Calculations on a hafnium germanate(001) slab (I41/a, #88) (5.2 Å thick layer) with HSE06@PBE yield a calculated lowest direct bandgap of 5.595 eV. Calculations on an ordered GaP0.5As0.5(100) slab (Pmn21, #31) (4.0 Å thick layer) with revPBE+D3(BJ) yield a calculated lowest direct bandgap of 1.935 eV. Measurements on GaP0.5As0.5 (alloy, F-43m) find a smallest direct gap of 2.04 eV (polycrystal, 1e+17 carriers per cm³, 300 K, electroreflectance). With r2SCAN meta-GGA, we obtain for a Ge1 Si1 Ta1(0001) slab (P3212, #153) (11.2 Å thick layer) a calculated band gap of 0.00 eV. Experiment gives bulk Ge1 Si1 Ta1 (phase not stated) a band gap of 0 eV (metallic, no gap). Calculations on a caesium hexachlorogermanate(111) slab (Fm-3m, #225) (22.8 Å thick layer) with DFT-LDA yield an electron affinity χ of 4.74 eV. With GGA-PBEsol, we obtain for Ir1 Mo1 O8 Ru2 (Pm, #6) (remark: doubtful: the cell isn't fully relaxed) a cell volume per atom of 10.6 A^3/atom. Calculations on a face-centered tetragonal indium metal(110) slab (9.7 Å thick layer) with GGA-PBE yield a N(E) within ~0.2 eV of EF of 0.510 states/eV per atom. With GGA-PBEsol, we obtain for the (010) surface of IrPd3 (P21/m) (3.9 Å film) a surface energy γ of 2.18 J m⁻². Calculations on a neutral vacancy on the W sublattice in Si6 Ta1 W2 (C2/m, #12) (27-atom supercell, elemental reference states) with GGA-PBEsol yield a formation enthalpy of 3.67 eV.